Computed values

gaseous V(O)Et3, name: triethyloxovanadium by ωB97X-D3(BJ) => Hirshfeld charge on V 0.49 e, Hirshfeld charge on O -0.32 e, Hirshfeld partial charge of each Et group -0.06 e
bare Ir(111), surface Ir atom (bonded to 9 Ir, and to In of the adsorbate; level with the adsorbate-free surface's top heavy atom) beside intact adsorbed InCl3, coverage 0.98 per nm² by RPBE ΔSCF on r2SCAN+rVV10 geometries (remark: its lab check passed, but had no case like this; at best metastable, as a reacted form is lower) => Ir 4f7/2 core-level binding energy relative to EF (calibrated against one experimental peak) 60.45 eV, EB(Ir 4f7/2) − EB(substrate Ir 4f7/2) -0.36 eV